Simulation summary

Formula; Symmetry; Method; Formation enthalpy [eV atom⁻¹]
Cu2 Nb2 O2 Rb3 Te6 Tl1; P2_1; HSEsol; -1.01
Cd7 Cu16 Gd1 In1 S8 Sn7 Te24; Cm; r2SCAN+rVV10; -0.34